First-principles data

Calculations on the (11-28) surface of Sr4Zn3Si5 in P-6m2 with DFT-r2SCAN yield a vacuum work function of 3.4 eV.

With DFT-r2SCAN, we obtain for RaTa2O6 in Cmcm a density ρ of 8.98 g/cm3, a formation energy ΔE_cp relative to the most competing phases of -81 meV per atom and an E_coh per atom of 7.08 eV atom⁻¹.

Calculations on Zn2GeS4 in #121 with HSEsol yield a high-frequency dielectric constant ε_∞ of 5.28, a lowest zone-centre optical mode frequency of 105 cm-1 and a highest zone-centre phonon wavenumber with the longitudinal-optical (LO) correction of 429 cm-1.

Calculations on FeCo5Ga4 in R-3m (wavelength: 555, thickness: 200) with DFT-r2SCAN yield a smallest eigenvalue of the plasma frequency tensor of 0.45 eV, a ratio of the second-largest to the largest principal plasma energy of 1, an optical reflectivity at a wavelength of 555 nm of 59 %, a quasi-static Q_LSPR (−ε_1/ε_2) at 555 nm of 0.20, a color coordinate L* of 80.1 and a CIELAB a* of -5.

With r²SCAN+rVV10, we obtain for the (0001) surface of InSb2Se4 in R-3m a surface energy γ of 0.2 J m⁻².

Calculations on Ti3AlN in #63 with DFT-r2SCAN yield a net magnetic moment μ of 0.0 Bohr magnetons per atom.

Calculations on HoY3N4 in #221 with r²SCAN with the gap of HSE06, with independent particles yield a film extinction coefficient at 248 nm of 0.81 and a n (film, λ = 248 nm) of 2.31.

With DFT-HSE06, we obtain for Ga4TeSe3 in P63mc a p-type Fermi surface complexity factor calculated with the HSE06 hybrid functional of 3.0, a smallest principal hole effective mass (HSE06) of 0.20 m₀, a HSE06 minimum direct VB1–VB2 splitting near the VBM of 0.00 eV, an assured HSE06 complexity factor for holes of 3.0 and an assured valence-band density of states effective mass at the HSE06 level of 0.62 m₀.

Calculations on ilmenite-type CdTiO3 with r²SCAN+rVV10 yield a κ_ph,a (300 K, r2SCAN BTE) of 7.04 W/m-K, a κ_lat,b (300 K, BTE, r2SCAN) of 7.04 W/m-K, a lattice thermal conductivity along the c axis at 300 K (BTE, r2SCAN) of 6.01 W/m-K, a r2SCAN BTE mean free path Λ_50 at 50% thermal conductivity accumulation at 300 K of 60.9 nm, an isotropic average of the lattice thermal conductivity tensor at 300 K without isotopic disorder (phonon Boltzmann equation, r2SCAN meta-GGA) of 6.77 W/m-K and a relative weight of four-phonon processes in the scattering of heat-conducting phonons at 300 K (r2SCAN Boltzmann transport) of 8.2 %.

With DFT-r2SCAN, we obtain for the (210) surface of NbRhSi in Pnma a vacuum work function of 4.6 eV.

Calculations on La2Zn2O5 in #62 with G0W0 with spin-orbit coupling yield a calculated band gap E_g of 3.8 eV.

With r²SCAN+rVV10, we obtain for Hg2CdTe2S in #44 a cell volume per atom of 31 Å³/atom.